{"formula": "ZnMnGeO4", "sg": "Pnma", "xc": "r2SCAN+U and PBEsol+U", "highest polar LO phonon frequency [cm^-1]": 814}
{"formula": "Ge2 S5 Sr1", "sg": "Fd3̄m, no. 227", "xc": "r2SCAN+rVV10", "remark": "has imaginary modes", "lowest phonon frequency ω_min (imaginary shown as negative) [cm^-1]": -25, "largest phonon frequency in the Brillouin zone [cm^-1]": 479}